Computed values

[GGA-PBE] rock-salt lanthanum monotelluride [Fm-3m, no. 225]: density = 6.49 g/cm3, cohesive energy E_c = 4.92 eV/atom, N(E_F) = 0.77 per eV per atom [observed: density 6.68 g/cm³ (cubic, theoretical density)]
[r²SCAN] PoO2 [Fm-3m]: density = 9.85 g/cm3, cohesive energy E_c = 3.60 eV/atom [observed: density 8.9 g/cm³]
[GGA-PBE] CeRh2 [Fd-3m]: density = 10.61 g/cm3, signed distance to the hull of all other phases (positive above) = -46 meV per atom, cohesive energy E_c = 5.98 eV/atom, N(E_F) = 1.71 per eV per atom
[r2SCAN+rVV10] Ag2SiSe3 [Cmc2_1, no. 36]: density = 5.51 g/cm3, signed distance to the hull of all other phases (positive above) = 40 meV per atom, cohesive energy E_c = 3.50 eV/atom
[r2SCAN+U] KCoO2 [I-42d]: density = 3.45 g/cm3, signed distance to the hull of all other phases (positive above) = 45 meV per atom [observed: KCoO2 (tetragonal, P4/nmm): density 3.65 g/cm³ (powder, directly measured, not X-ray density)]
[r2SCAN+rVV10] hafnium ditelluride [P6_3mc, no. 186]: density = 7.66 g/cm3, signed distance to the hull of all other phases (positive above) = 7 meV per atom, cohesive energy E_c = 4.87 eV/atom, N(E_F) = 0.14 per eV per atom
[r2SCAN+rVV10] NaCeNTe [P4/nmm, no. 129]: density = 5.69 g/cm3, signed distance to the hull of all other phases (positive above) = 70 meV per atom, cohesive energy E_c = 4.68 eV/atom
[r²SCAN] ordered Mg0.5Zn0.5Cl2 [I-4, no. 82]: density = 2.35 g/cm3, signed distance to the hull of all other phases (positive above) = 53 meV per atom, cohesive energy E_c = 3.11 eV/atom
[r²SCAN] α-MgPd3 [I4/mmm, no. 139]: density = 9.39 g/cm3, signed distance to the hull of all other phases (positive above) = -9 meV per atom, cohesive energy E_c = 3.97 eV/atom, N(E_F) = 0.94 per eV per atom
[r2SCAN+rVV10] L12 La3In [Pm-3m]: density = 6.90 g/cm3, signed distance to the hull of all other phases (positive above) = 5 meV per atom, cohesive energy E_c = 4.23 eV/atom, N(E_F) = 1.31 per eV per atom
[r²SCAN] Ti2Nb4O2N5 [P-3m1]: density = 6.78 g/cm3, signed distance to the hull of all other phases (positive above) = 54 meV per atom, cohesive energy E_c = 6.81 eV/atom, N(E_F) = 0.35 per eV per atom
[r²SCAN] NiSi3P [P-3m1, no. 164]: density = 3.41 g/cm3, signed distance to the hull of all other phases (positive above) = 82 meV per atom, cohesive energy E_c = 4.61 eV/atom, N(E_F) = 0.22 per eV per atom
[r²SCAN] CaMo6Se2S6 [R-3, no. 148]: density = 5.55 g/cm3, signed distance to the hull of all other phases (positive above) = 33 meV per atom, cohesive energy E_c = 4.86 eV/atom, N(E_F) = 0.52 per eV per atom
[r²SCAN] CaYPd6 [P6_3/mmc, no. 194]: density = 9.24 g/cm3, signed distance to the hull of all other phases (positive above) = 54 meV per atom, cohesive energy E_c = 4.52 eV/atom, N(E_F) = 0.66 per eV per atom
[r²SCAN] LiIrSe2 [P-3m1]: density = 8.18 g/cm3, signed distance to the hull of all other phases (positive above) = 8 meV per atom, cohesive energy E_c = 4.20 eV/atom
[r2SCAN+rVV10] NaCl-type cerium nitride: density = 7.91 g/cm3, signed distance to the hull of all other phases (positive above) = -172 meV per atom, cohesive energy E_c = 6.32 eV/atom, N(E_F) = 0.90 per eV per atom [observed: density 7.89 g/cm³, cohesive energy 293 kcal/mol (six-coordinate structure)]
[r2SCAN+rVV10] tetragonal YOCl [P4/nmm]: density = 4.66 g/cm3, signed distance to the hull of all other phases (positive above) = -111 meV per atom, cohesive energy E_c = 6.34 eV/atom
[r2SCAN+rVV10] Cs3SbTe4 [P1, no. 1]: density = 4.68 g/cm3, cohesive energy E_c = 2.72 eV/atom
[r²SCAN] half-Heusler hafnium nickel tin [F-43m, no. 216]: density = 10.53 g/cm3, signed distance to the hull of all other phases (positive above) = -199 meV per atom, cohesive energy E_c = 5.44 eV/atom [observed: density 10.5 g/cm³ (AgAsMg type, powder, X-ray density)]
[r²SCAN] Ti8C5 [R-3m]: density = 4.58 g/cm3, signed distance to the hull of all other phases (positive above) = 21 meV per atom, cohesive energy E_c = 6.66 eV/atom, N(E_F) = 0.34 per eV per atom
[GGA-PBE] BaPb [Cmcm, no. 63]: density = 6.73 g/cm3, cohesive energy E_c = 3.02 eV/atom, N(E_F) = 0.39 per eV per atom
[r²SCAN] Li4OI2 [I4/mmm, no. 139]: density = 3.71 g/cm3, signed distance to the hull of all other phases (positive above) = 35 meV per atom, cohesive energy E_c = 3.28 eV/atom
[vdW-DF3-opt2] BaAs4O6Te [P6/mmm, no. 191]: density = 5.38 g/cm3, signed distance to the hull of all other phases (positive above) = 8 meV per atom
[r²SCAN] CeTaC2 [Fd-3m, no. 227]: density = 10.42 g/cm3, signed distance to the hull of all other phases (positive above) = 51 meV per atom, cohesive energy E_c = 7.29 eV/atom, N(E_F) = 0.45 per eV per atom
[r²SCAN] BaScPt2 [P21/m]: density = 10.04 g/cm3, signed distance to the hull of all other phases (positive above) = 80 meV per atom, cohesive energy E_c = 5.38 eV/atom, N(E_F) = 0.51 per eV per atom
[r²SCAN] orthorhombic tungsten monoboride: density = 15.57 g/cm3, signed distance to the hull of all other phases (positive above) = 14 meV per atom, N(E_F) = 0.37 per eV per atom [observed: density 16 g/cm³ (β)]
[r²SCAN] EuCuP [P6_3/mmc, no. 194]: density = 7.03 g/cm3, signed distance to the hull of all other phases (positive above) = -106 meV per atom, cohesive energy E_c = 4.18 eV/atom, N(E_F) = 0.42 per eV per atom
[r2SCAN+rVV10] Ba2MgBi2 [Ibam, no. 72]: density = 6.08 g/cm3, signed distance to the hull of all other phases (positive above) = -41 meV per atom, cohesive energy E_c = 3.30 eV/atom
[r2SCAN+rVV10] Ba3PtO [Cmcm]: density = 7.20 g/cm3, signed distance to the hull of all other phases (positive above) = 133 meV per atom, cohesive energy E_c = 4.53 eV/atom, N(E_F) = 0.62 per eV per atom
[r²SCAN] ThPt3Ge [P4mm, no. 99]: density = 15.45 g/cm3, signed distance to the hull of all other phases (positive above) = -22 meV per atom, cohesive energy E_c = 6.40 eV/atom, N(E_F) = 0.36 per eV per atom
[r²SCAN] ZnS2O6F2 [R-3, no. 148]: density = 2.87 g/cm3, signed distance to the hull of all other phases (positive above) = -47 meV per atom, cohesive energy E_c = 4.03 eV/atom
[GGA-PBE] lithium monoboride [P6_3/mmc, no. 194]: density = 1.37 g/cm3, signed distance to the hull of all other phases (positive above) = -11 meV per atom, cohesive energy E_c = 4.10 eV/atom, N(E_F) = 0.18 per eV per atom